crystal; space group; system; theory; remark; result
ordered Al₀.₇₅Ga₀.₂₅Te; -; freestanding sheet; PBE0@PBE; -; calculated energy gap 2.67 eV
L12 Ni3Fe; Pm-3m; (111) surface, 6.0 Å film; PBEsol; -; magnetization M 1.27 μB per atom
CaCd₃; Pm3̄m, #221; -; r2SCAN; -; DOS within ~0.2 eV of EF 0.533 states/eV per atom
BiCuSeO; P4/nmm; (100) surface, 7.9 Å film; r2SCAN; -; ionisation energy 4.39 eV
ScCdInO₄; R3m, #160; (112̄0) surface, 3.4 Å thick layer; PBE; -; electron affinity 3.56 eV
H4NF; P63mc; (10-10) surface, 11.3 Å film; PW91; -; calculated direct gap Eg,dir 5.690 eV
RuIr; P6̄m2, #187; (112̄0) surface, 8.1 Å thick layer; PBEsol; -; surface energy σ 3.75 J/m²
NiNb₂S₅; Cmcm, #63; -; SevenNet-0 (machine-learned potential); doubtful: it includes the strain energy of another functional's geometry; formation energy -0.85 eV per atom
Hf₃Ge₂; P4/mbm, #127; (100) surface, 3.6 Å thick layer; PBE; -; surface energy σ 2.13 J/m²
rock-salt hafnium(III) nitride; Fm3̄m, #225; (110) surface, 12.8 Å thick layer; PET-OMAD-S (machine-learned potential); -; surface energy σ 2.73 J/m²
Ge₇Si₅; P3m1, #156; -; MACE-MPA-0 (machine-learned potential); -; compression modulus 79 GPa
CaCo₂P₂; I4/mmm, #139; (100) surface, 5.8 Å thick layer; PBE; -; magnetization M 0.00 μB per atom
InGaPAs; Pm, #6; -; GLLB-SC; -; calculated energy gap 1.03 eV
ordered W₀.₅Mo₀.₅; Pmm2, #25; W-site vanadium (site 3 of 4), 1/16 substitution; PBEsol; -; DOS within ~0.4 eV of EF 0.539 states/eV per atom
cadmium gallium oxide; R3m, #160; -; PBEsol; -; V/N 11.9 A^3/atom
Tl2O; R-3m; sheet, 4 layers; r2SCAN; -; electron affinity 3.89 eV